Relaxed structures from a DFT study of these cases:
- an As vacancy with added F near the interface of Al2O3 on cation-terminated In0.5Ga0.5As(001)
- an As vacancy near the interface of Al2O3 on cation-terminated In0.5Ga0.5As(001)

They can include metastable forms and reference structures, such as a clean host or a free molecule. Learned potentials proposed many of the starting structures, and made any amorphous part.

A periodic cell (Al58As47FGa28H2In28O98), relaxed in r2SCAN:
262
Lattice="11.849 0 0 0 11.7451 0 0.4268 0.5867 31.418" pbc="T T T"
In 6.54 5.651 0.022
In 0.476 0.128 0.065
Ga 9.109 3.157 0.103
O 7.9 10.62 0.137
Ga 2.677 3.334 0.244
In 11.452 6.626 0.279
In 6.158 0.087 0.469
Ga 2.925 9.193 0.862
Ga 9 9.3 0.857
As 4.41 4.761 1.52
As 7.676 1.837 1.671
As 10.282 4.73 1.667
As 7.56 7.49 1.748
As 1.707 1.686 1.826
As 1.572 7.494 1.845
As 10.574 10.804 1.892
As 4.446 10.648 2.011
In 0.082 3.237 3.131
In 5.96 3.304 3.092
Ga 9.059 0.397 3.239
Ga 3.148 6.112 3.194
Ga 8.916 6.104 3.25
In 6.032 8.988 3.291
In 0.112 9.15 3.333
Ga 3.038 0.376 3.401
As 1.733 4.664 4.625
As 7.679 10.562 4.626
As 4.499 1.826 4.721
As 10.354 1.86 4.737
As 7.566 4.658 4.709
As 10.33 7.6 4.683
As 4.387 7.605 4.75
As 1.718 10.585 4.81
In 6.089 0.278 6.127
In 0.139 6.147 6.113
Ga 9.001 9.108 6.148
In 0.084 0.343 6.211
Ga 3.088 3.263 6.153
Ga 8.978 3.266 6.206
In 6.047 6.17 6.209
Ga 3.061 9.097 6.223
As 7.642 1.753 7.643
As 1.7 1.852 7.642
As 10.378 4.734 7.635
As 1.678 7.625 7.643
As 4.464 10.576 7.609
As 10.356 10.553 7.645
As 4.437 4.697 7.656
As 7.68 7.643 7.66
Ga 3.09 0.342 9.006
Ga 9.005 0.289 9.106
In 6.056 3.232 9.117
Ga 3.034 6.144 9.079
In 11.852 8.99 9.146
In 6.056 9.116 9.088
In 11.955 3.311 9.175
Ga 9.122 6.232 9.171
As 1.622 10.643 10.413
As 4.462 1.711 10.534
As 7.689 4.732 10.531
As 4.458 7.558 10.541
As 10.379 1.758 10.577
As 7.659 10.542 10.569
As 1.708 4.794 10.659
As 10.544 7.461 10.807
Ga 3.285 9.383 11.584
Ga 3.1 3.206 11.939
In 6.123 0.33 12.035
Ga 9.067 3.305 12.02
Ga 9.017 9.004 11.983
In 11.957 0.282 12.076
In 6.109 6.131 12.076
In 0.661 6.214 12.718
As 4.498 4.587 13.416
F 0.727 8.325 13.356
As 4.404 10.527 13.357
As 10.227 10.588 13.429
As 1.659 1.844 13.473
As 7.659 1.889 13.497
As 10.429 4.738 13.587
As 7.645 7.62 13.56
Ga 2.823 6.002 14.553
Ga 2.995 11.981 14.739
Ga 8.922 0.308 14.888
In 5.916 9.064 14.915
In 5.956 3.175 15.045
In 11.783 3.1 15.127
Ga 9.024 6.143 15.078
In 11.526 9.104 15.084
As 2.025 4.31 16.214
As 4.293 7.438 16.23
As 1.569 10.579 16.174
As 4.58 1.29 16.293
As 7.428 10.716 16.281
As 7.644 4.546 16.519
As 10.332 1.467 16.575
As 10.402 7.396 16.711
Ga 8.75 9.059 17.442
Ga 2.866 8.994 17.482
Ga 3.173 2.632 17.64
In 6.327 6.462 17.683
Ga 8.866 2.817 18.012
In 0.482 0.35 18.053
In 1.613 5.756 18.189
O 1.494 7.817 18.185
O 7.319 8.151 18.338
In 6.139 12.056 18.298
O 1.648 2.036 18.62
O 7.848 1.484 18.939
O 4.338 3.315 18.94
H 9.628 3.69 19.04
O 3.044 9.991 18.971
O 8.732 10.129 19.098
O 3.344 5.988 19.513
O 4.372 0.718 19.599
O 6.032 5.876 19.737
Al 0.935 8.386 19.72
Al 7.235 9.272 19.723
O 5.812 10.3 19.71
O 0.806 4.625 19.781
Al 4.621 4.808 19.775
O 11.291 9.253 19.828
O 11.666 11.691 19.978
Al 1.192 2.919 20.084
Al 10.133 10.655 20.115
Al 4.083 10.78 20.104
Al 4.417 2.234 20.591
O 11.909 7.089 20.672
Al 8.029 1.484 20.753
O 11.495 2.499 20.812
O 6.303 2.227 20.914
O 2.297 8.336 20.88
Al 3.143 6.844 21.029
O 9.595 0.523 21.099
O 2.639 2.922 21.099
O 7.22 8.206 21.18
Al 0.497 5.531 21.251
Al 6.235 6.709 21.321
O 4.777 4.047 21.37
O 8.591 3.112 21.507
Al 10.908 8.426 21.456
O 9.524 9.666 21.508
Al 11.446 0.828 21.61
O 3.227 10.637 21.77
Al 10.323 3.292 21.931
Al 6.767 3.692 21.925
O 7.37 11.94 21.93
O 2.176 5.666 21.983
O 4.6 6.939 21.965
O 4.336 1.212 22.188
O 10.96 4.943 22.184
O 6.962 5.452 22.341
O 1.267 0.93 22.379
Al 3.105 4.077 22.439
Al 2.171 9.285 22.4
O 9.839 7.434 22.497
Al 8.426 8.605 22.538
O 0.344 9.135 22.506
Al 6.014 1.094 22.627
Al 9.002 11.476 22.797
Al 2.897 12.108 22.811
O 10.88 11.482 23.047
O 11.038 2.364 23.258
O 6.548 2.71 23.375
Al 10.283 6.043 23.47
O 1.621 3.765 23.594
O 2.881 8.106 23.577
O 4.183 4.757 23.699
O 8.525 9.993 23.728
Al 1.058 2.072 23.781
Al 3.807 6.563 23.816
Al 11.85 10.286 23.837
O 8.861 1.176 23.94
O 7.58 7.709 23.861
Al 7.278 6.003 24.041
O 1.836 10.362 24.048
O 8.962 5.193 24.231
O 2.815 1.305 24.35
O 6.192 0.47 24.388
O 11.759 6.374 24.414
Al 7.364 1.779 24.609
Al 1.19 5.119 24.721
O 5.284 6.819 24.733
Al 10.333 1.687 24.888
Al 2.421 8.984 25.055
Al 8.172 8.952 25.135
O 12.111 1.447 25.224
Al 5.061 4.647 25.243
O 6.817 4.798 25.248
O 2.636 5.961 25.236
O 11.039 9.578 25.228
O 6.359 9.556 25.419
O 9.482 7.583 25.56
Al 8.556 4.152 25.709
Al 11.412 7.789 25.695
O 10.257 3.371 25.779
Al 3.706 1.467 25.879
Al 5.408 8.163 25.898
Al 6.09 11.238 25.866
O 4.645 3.029 25.968
O 7.85 2.532 26.073
O 1.26 8.326 26.18
O 3.736 8.761 26.187
O 9.763 0.509 26.272
O 1.051 4.315 26.302
O 4.584 11.814 26.547
O 8.605 9.712 26.72
Al 10.298 10.52 26.702
Al 0.754 1.058 26.838
O 4.545 5.366 26.898
Al 2.634 5.115 27.016
O 11.158 6.581 27.044
O 2.408 1.499 27.122
Al 11.434 3.677 27.09
Al 9.392 6.664 27.062
O 6.594 7.475 27.079
O 12.109 11.184 27.062
O 6.96 12.065 27.215
O 8.743 5.051 27.254
Al 8.478 1.285 27.371
Al 2.612 8.114 27.575
Al 4.871 3.67 27.738
O 11.565 2.08 27.866
O 1.933 6.47 27.967
Al 5.616 6.338 28.123
Al 7.643 8.843 28.054
O 3.116 3.821 28.205
O 10.835 9.459 28.213
Al 12.125 6.221 28.446
O 4.182 7.577 28.384
Al 5.431 12.118 28.367
O 4.928 2.103 28.479
O 8.822 2.674 28.541
O 6.285 4.62 28.467
O 8.879 7.469 28.479
O 6.071 9.715 28.451
Al 12.222 10.427 28.621
Al 8.031 4.227 28.723
O 11.769 4.509 28.683
O 1.971 9.535 28.677
Al 3.094 1.961 28.758
O 9.251 12.056 28.821
O 3.724 11.909 29.149
Al 10.571 1.425 29.23
Al 5.197 8.569 29.43
Al 10.008 8.485 29.47
O 8.45 9.507 29.538
O 6.187 7.117 29.744
O 11.45 7.194 29.683
O 11.764 11.786 29.719
Al 3.032 10.479 29.761
Al 8.09 11.169 29.797
O 6.533 12.036 29.842
O 1.733 2.145 29.917
Al 0.653 3.553 30.022
O 8.339 4.763 30.435
O 10.905 2.695 30.568
O 4.181 9.382 30.584
H 4.142 3.285 30.683
O 1.505 4.672 31.065
O 10.483 8.833 31.185
O 2.144 10.788 31.245

A periodic cell (Al58As47FGa28H2In28O98, charge +2), relaxed in r2SCAN:
262
Lattice="11.849 0 0 0 11.7451 0 0.4268 0.5867 31.418" pbc="T T T"
In 0.476 0.127 0.044
In 6.546 5.643 0.004
Ga 9.113 3.153 0.095
O 7.905 10.623 0.134
Ga 2.669 3.332 0.221
In 11.465 6.618 0.267
In 6.16 0.086 0.457
Ga 9.006 9.3 0.839
Ga 2.929 9.189 0.851
As 4.412 4.759 1.505
As 7.679 1.832 1.663
As 10.286 4.729 1.657
As 7.567 7.484 1.728
As 1.713 1.679 1.811
As 1.581 7.485 1.833
As 10.58 10.804 1.879
As 4.451 10.646 2
In 0.088 3.234 3.093
In 5.96 3.299 3.06
Ga 9.061 0.392 3.213
Ga 3.157 6.108 3.169
Ga 8.917 6.096 3.223
In 6.04 8.982 3.255
In 0.121 9.143 3.298
Ga 3.046 0.375 3.375
As 1.739 4.655 4.602
As 7.684 10.553 4.606
As 4.506 1.824 4.702
As 10.357 1.862 4.71
As 7.568 4.648 4.689
As 4.396 7.608 4.729
As 10.336 7.596 4.655
As 1.726 10.576 4.783
In 0.085 0.336 6.15
In 6.097 0.275 6.087
Ga 3.091 3.257 6.115
In 0.139 6.136 6.061
Ga 9.013 9.1 6.104
Ga 8.973 3.252 6.169
In 6.044 6.161 6.163
Ga 3.083 9.107 6.184
As 7.643 1.744 7.628
As 1.715 1.819 7.6
As 4.439 4.691 7.629
As 10.392 4.712 7.603
As 1.692 7.615 7.591
As 7.685 7.633 7.621
As 4.48 10.582 7.594
As 10.35 10.567 7.608
Ga 3.115 0.352 8.982
Ga 3.054 6.163 9.017
In 6.079 9.115 9.041
In 11.927 9.057 9.036
Ga 9.006 0.284 9.08
In 6.053 3.226 9.077
In 11.953 3.246 9.101
Ga 9.078 6.173 9.085
As 1.66 10.643 10.411
As 4.46 1.736 10.539
As 7.686 4.71 10.52
As 4.481 7.555 10.497
As 10.375 1.743 10.571
As 1.745 4.729 10.574
As 7.651 10.549 10.56
As 10.449 7.608 10.66
Ga 3.347 9.382 11.54
In 6.103 0.325 12.019
In 11.982 0.286 12.043
Ga 3.081 3.194 11.961
Ga 9.022 3.253 12.004
In 6.128 6.159 12.027
Ga 8.961 9.045 12.017
In 11.984 6.02 12.145
As 4.514 4.612 13.382
As 4.394 10.521 13.356
As 10.31 10.53 13.431
As 1.655 1.841 13.476
As 7.661 1.84 13.503
As 10.334 4.667 13.633
As 7.636 7.62 13.564
F 1.723 6.754 13.776
Ga 3.006 11.995 14.736
Ga 3.127 5.954 14.836
Ga 8.975 0.293 14.905
In 5.959 9.123 14.91
In 5.963 3.163 15.041
In 11.797 3.078 15.12
Ga 8.977 6.158 15.106
In 11.397 9.189 15.355
As 1.575 10.607 16.192
As 4.567 1.305 16.304
As 1.966 4.36 16.256
As 4.376 7.536 16.32
As 7.439 10.76 16.301
As 7.634 4.541 16.529
As 10.359 1.469 16.597
As 10.33 7.356 16.811
Ga 2.841 9.025 17.528
Ga 8.712 9.098 17.502
Ga 3.177 2.655 17.666
In 6.377 6.454 17.752
Ga 8.877 2.813 18.038
In 0.509 0.356 18.122
O 1.473 7.85 18.194
In 6.126 0.351 18.347
In 1.603 5.786 18.262
O 7.287 8.192 18.375
O 1.635 2.085 18.615
O 7.854 1.497 18.95
O 4.338 3.358 18.935
H 9.642 3.723 19.026
O 3.005 10.065 18.979
O 8.706 10.169 19.125
O 3.342 6.022 19.529
O 4.348 0.759 19.593
Al 0.915 8.413 19.744
O 5.787 10.341 19.715
O 0.786 4.645 19.805
Al 4.61 4.832 19.807
O 6.032 5.887 19.766
Al 7.213 9.312 19.775
O 11.266 9.274 19.82
O 11.663 11.712 20.016
Al 1.177 2.938 20.108
Al 10.122 10.685 20.149
Al 4.059 10.823 20.128
Al 4.412 2.259 20.621
O 11.898 7.105 20.67
Al 8.02 1.499 20.779
O 11.474 2.522 20.808
O 6.296 2.246 20.91
O 2.294 8.361 20.877
O 9.583 0.539 21.116
O 2.632 2.941 21.101
Al 3.13 6.867 21.06
O 7.198 8.23 21.204
Al 0.476 5.554 21.283
O 4.763 4.055 21.385
Al 6.229 6.726 21.359
O 8.581 3.129 21.513
Al 10.888 8.44 21.466
O 9.506 9.675 21.514
Al 11.427 0.87 21.667
O 3.218 10.651 21.777
Al 10.31 3.315 21.943
Al 6.764 3.701 21.945
O 7.353 11.944 21.932
O 2.16 5.68 21.99
O 4.592 6.946 21.978
O 4.329 1.21 22.19
O 10.941 4.961 22.206
O 1.266 0.949 22.389
O 6.949 5.459 22.362
Al 2.161 9.3 22.411
Al 3.087 4.093 22.458
O 9.828 7.445 22.502
O 0.334 9.152 22.497
Al 8.418 8.616 22.56
Al 6.001 1.089 22.653
Al 8.986 11.487 22.822
Al 2.886 12.112 22.831
O 10.864 11.486 23.065
O 11.032 2.341 23.236
O 6.533 2.708 23.383
Al 10.259 6.066 23.5
O 1.605 3.779 23.598
O 2.87 8.11 23.576
O 4.172 4.761 23.714
O 8.516 10.003 23.743
Al 1.067 2.081 23.802
Al 11.84 10.291 23.845
O 8.843 1.194 23.944
Al 3.801 6.57 23.851
O 7.576 7.716 23.871
O 1.832 10.371 24.044
Al 7.245 6.017 24.071
O 8.941 5.201 24.242
O 6.182 0.47 24.399
O 2.812 1.316 24.36
O 11.755 6.388 24.416
Al 7.346 1.786 24.631
Al 1.18 5.134 24.734
O 5.298 6.827 24.732
Al 10.324 1.684 24.892
Al 2.418 8.992 25.06
O 12.104 1.455 25.229
O 2.629 5.974 25.245
Al 8.168 8.954 25.151
O 11.033 9.578 25.232
Al 5.056 4.615 25.251
O 6.806 4.785 25.259
O 6.359 9.557 25.427
O 9.481 7.581 25.559
Al 8.551 4.152 25.712
Al 11.411 7.797 25.704
O 10.254 3.372 25.766
Al 3.7 1.457 25.895
Al 5.409 8.166 25.91
Al 6.083 11.233 25.877
O 4.646 3.009 25.977
O 7.845 2.535 26.092
O 1.259 8.334 26.184
O 3.736 8.762 26.183
O 9.755 0.507 26.266
O 1.049 4.317 26.306
O 4.575 11.803 26.557
O 8.605 9.709 26.733
Al 10.293 10.521 26.711
Al 0.745 1.06 26.845
O 4.543 5.354 26.895
Al 2.633 5.113 27.027
O 11.158 6.58 27.043
O 2.4 1.495 27.131
Al 11.427 3.679 27.086
Al 9.392 6.659 27.063
O 6.602 7.468 27.078
O 12.1 11.185 27.06
O 6.952 12.066 27.217
O 8.749 5.042 27.259
Al 8.473 1.276 27.373
Al 2.611 8.113 27.574
Al 4.871 3.664 27.748
O 11.557 2.084 27.868
O 1.933 6.47 27.972
Al 5.62 6.33 28.116
Al 7.648 8.831 28.064
O 3.115 3.817 28.212
O 10.836 9.453 28.214
Al 12.124 6.219 28.442
O 4.188 7.574 28.371
Al 5.425 12.115 28.372
O 4.925 2.099 28.49
O 6.29 4.612 28.468
O 8.882 7.46 28.483
O 6.078 9.709 28.456
O 8.842 2.661 28.555
Al 12.218 10.428 28.62
Al 8.036 4.216 28.722
O 11.762 4.509 28.682
O 1.968 9.534 28.675
Al 3.091 1.957 28.763
O 9.247 12.039 28.81
Al 10.546 1.437 29.222
O 3.72 11.908 29.158
Al 5.196 8.563 29.426
Al 10.014 8.477 29.47
O 8.452 9.493 29.554
O 6.185 7.109 29.739
O 11.449 7.187 29.682
O 11.754 11.792 29.714
Al 3.027 10.474 29.757
Al 8.088 11.156 29.792
O 6.533 12.03 29.841
O 1.735 2.151 29.927
Al 0.646 3.554 30.017
O 8.339 4.755 30.436
O 10.903 2.695 30.573
O 4.178 9.375 30.58
H 4.153 3.299 30.674
O 1.494 4.674 31.067
O 10.498 8.829 31.187
O 2.14 10.781 31.246

A periodic cell (Al58As47FGa28H2In28O98), relaxed in r2SCAN:
262
Lattice="11.849 0 0 0 11.7451 0 0.4268 0.5867 31.418" pbc="T T T"
In 6.524 5.65 0.021
In 0.466 0.132 0.062
Ga 9.093 3.158 0.1
O 7.878 10.619 0.136
Ga 2.662 3.34 0.248
In 11.432 6.628 0.28
In 6.135 0.088 0.463
Ga 2.908 9.196 0.859
Ga 8.978 9.3 0.855
As 4.385 4.772 1.521
As 7.648 1.843 1.664
As 10.254 4.737 1.666
As 7.533 7.495 1.746
As 1.682 1.694 1.828
As 1.544 7.507 1.845
As 10.551 10.811 1.885
As 4.419 10.659 2.01
In 0.053 3.247 3.125
In 5.929 3.306 3.091
Ga 9.03 0.403 3.228
Ga 3.109 6.119 3.191
Ga 8.882 6.108 3.251
In 6.002 8.993 3.286
In 0.087 9.166 3.336
Ga 3.008 0.383 3.405
As 1.701 4.667 4.628
As 7.644 10.574 4.615
As 4.462 1.836 4.727
As 10.315 1.875 4.724
As 7.523 4.669 4.712
As 4.334 7.627 4.737
As 10.303 7.607 4.675
As 1.678 10.608 4.824
In 6.053 0.284 6.125
In 0.105 6.154 6.109
Ga 8.968 9.118 6.126
In 11.897 0.386 6.217
Ga 3.044 3.262 6.169
Ga 8.939 3.271 6.199
In 5.963 6.17 6.191
Ga 3.023 9.117 6.232
As 7.597 1.769 7.64
As 10.357 4.722 7.627
As 1.652 7.622 7.644
As 7.604 7.656 7.602
As 4.42 10.604 7.62
As 10.309 10.584 7.619
As 1.65 1.881 7.686
As 4.369 4.706 7.677
Ga 3.05 0.365 9.042
Ga 8.971 0.313 9.097
In 5.998 3.235 9.118
Ga 2.963 6.135 9.131
Ga 9.01 6.204 9.069
In 11.843 9.047 9.088
In 6.019 9.126 9.069
In 11.946 3.382 9.252
As 1.621 10.614 10.448
As 7.663 4.708 10.513
As 4.462 7.539 10.521
As 7.576 10.601 10.546
As 4.37 1.788 10.578
As 10.362 1.755 10.574
As 10.334 7.58 10.626
As 1.584 4.942 10.813
Ga 3.3 9.329 11.605
In 6.04 0.359 12.035
Ga 2.989 3.284 12.014
Ga 9.024 3.268 12.022
Ga 8.934 9.101 11.969
In 11.916 0.257 12.078
In 6.137 6.155 12.055
In 12.013 6.62 12.554
As 4.607 4.534 13.414
As 4.404 10.495 13.371
As 1.655 1.79 13.488
As 7.695 1.785 13.491
As 10.384 4.7 13.538
As 10.309 10.47 13.466
As 7.678 7.604 13.558
F 2.427 7.043 13.856
In 11.682 8.584 14.719
Ga 2.958 11.889 14.774
In 5.998 9.088 14.902
Ga 9.028 11.988 14.895
In 6.01 3.051 15.046
Ga 3.43 5.956 14.951
In 11.794 3.101 15.051
Ga 9.04 6.076 15.102
As 1.457 10.413 16.035
As 2.021 4.366 16.198
As 4.544 1.243 16.302
As 7.487 10.72 16.294
As 7.663 4.466 16.519
As 4.515 7.552 16.462
As 10.407 1.463 16.566
As 10.413 7.356 16.715
Ga 2.825 9.047 17.476
Ga 8.813 9.057 17.453
Ga 3.171 2.654 17.618
In 6.5 6.402 17.76
Ga 8.911 2.776 18.004
In 0.556 12.006 18.025
In 1.6 5.769 18.204
O 1.517 7.825 18.194
In 6.149 12.046 18.29
O 7.424 8.123 18.383
O 1.652 2.023 18.588
O 7.862 1.47 18.934
O 4.34 3.321 18.925
H 9.658 3.657 19.037
O 2.918 10.097 18.955
O 8.733 10.159 19.103
O 3.351 5.988 19.513
O 4.4 0.715 19.604
Al 0.957 8.412 19.723
Al 7.245 9.275 19.725
O 5.771 10.247 19.662
O 0.805 4.615 19.772
Al 4.625 4.808 19.773
O 6.056 5.855 19.772
O 11.295 9.252 19.82
O 11.675 11.693 19.955
Al 1.194 2.903 20.06
Al 10.141 10.662 20.11
Al 4.056 10.783 20.084
Al 4.425 2.238 20.584
Al 8.039 1.485 20.745
O 11.939 7.095 20.666
O 11.504 2.495 20.811
O 6.314 2.235 20.906
O 2.33 8.351 20.872
Al 3.149 6.843 21.029
O 9.607 0.525 21.096
O 2.638 2.916 21.081
Al 0.503 5.528 21.242
O 7.216 8.218 21.191
Al 6.241 6.714 21.342
O 4.771 4.041 21.366
Al 10.917 8.424 21.447
O 8.601 3.113 21.503
O 9.534 9.668 21.505
Al 11.459 0.82 21.593
O 3.232 10.646 21.766
Al 10.333 3.289 21.926
Al 6.781 3.693 21.922
O 7.375 11.937 21.915
O 2.179 5.663 21.976
O 4.602 6.935 21.971
O 4.343 1.225 22.186
O 10.964 4.944 22.174
O 1.272 0.93 22.374
Al 3.108 4.071 22.43
O 6.967 5.45 22.352
Al 2.183 9.29 22.4
O 9.846 7.432 22.488
Al 8.434 8.607 22.537
O 0.355 9.136 22.494
Al 6.021 1.095 22.619
Al 9.012 11.474 22.788
Al 2.905 12.12 22.804
O 10.89 11.482 23.037
O 11.042 2.373 23.263
O 6.558 2.708 23.369
Al 10.286 6.04 23.462
O 1.624 3.764 23.587
O 2.884 8.104 23.574
O 4.182 4.754 23.697
O 8.53 9.995 23.724
Al 1.054 2.073 23.777
Al 3.809 6.56 23.814
Al 11.855 10.284 23.83
O 8.867 1.172 23.934
O 7.585 7.71 23.859
Al 7.282 6.004 24.049
O 1.839 10.357 24.047
O 8.966 5.195 24.233
O 2.815 1.307 24.346
O 6.198 0.468 24.38
O 11.759 6.373 24.41
Al 7.37 1.775 24.602
Al 1.191 5.117 24.715
O 5.286 6.817 24.731
Al 10.334 1.689 24.887
Al 2.42 8.979 25.053
Al 8.172 8.955 25.132
O 12.111 1.445 25.222
Al 5.061 4.646 25.24
O 2.634 5.961 25.232
O 11.04 9.579 25.222
O 6.818 4.797 25.251
O 6.357 9.557 25.414
O 9.481 7.588 25.56
Al 8.557 4.151 25.709
Al 11.41 7.788 25.691
O 10.256 3.371 25.78
Al 3.703 1.47 25.876
Al 5.407 8.163 25.894
Al 6.089 11.24 25.86
O 4.643 3.03 25.967
O 7.851 2.53 26.066
O 1.258 8.325 26.178
O 3.735 8.759 26.186
O 9.761 0.511 26.271
O 1.05 4.315 26.297
O 4.582 11.817 26.541
O 8.601 9.716 26.717
Al 10.296 10.52 26.697
Al 0.751 1.059 26.837
O 4.54 5.368 26.895
Al 2.63 5.117 27.013
O 11.155 6.582 27.042
O 2.405 1.502 27.119
Al 11.433 3.679 27.088
Al 9.389 6.666 27.06
O 6.588 7.478 27.078
O 12.106 11.185 27.06
O 6.956 12.066 27.212
O 8.739 5.054 27.253
Al 8.473 1.287 27.369
Al 2.608 8.114 27.574
Al 4.866 3.673 27.736
O 11.561 2.081 27.865
O 1.928 6.471 27.966
Al 7.636 8.846 28.05
Al 5.609 6.341 28.121
O 3.112 3.824 28.203
O 10.829 9.461 28.21
Al 12.12 6.225 28.446
O 4.175 7.578 28.386
O 6.063 9.717 28.449
Al 5.423 12.12 28.36
O 4.921 2.105 28.477
O 8.813 2.677 28.537
O 6.278 4.623 28.466
O 8.873 7.473 28.475
Al 12.217 10.428 28.619
Al 8.024 4.231 28.72
O 11.764 4.511 28.681
O 1.966 9.536 28.674
Al 3.087 1.965 28.756
O 9.243 12.061 28.822
O 3.716 11.912 29.144
Al 10.565 1.427 29.227
Al 5.19 8.572 29.43
Al 9.999 8.489 29.467
O 8.442 9.512 29.533
O 6.181 7.12 29.742
O 11.444 7.199 29.681
O 11.756 11.788 29.716
Al 3.025 10.482 29.757
Al 8.079 11.173 29.795
O 6.521 12.039 29.837
O 1.725 2.15 29.915
Al 0.643 3.556 30.022
O 8.327 4.766 30.432
O 10.895 2.697 30.566
O 4.172 9.385 30.584
H 4.127 3.286 30.69
O 1.49 4.676 31.066
O 10.463 8.832 31.185
O 2.132 10.791 31.239
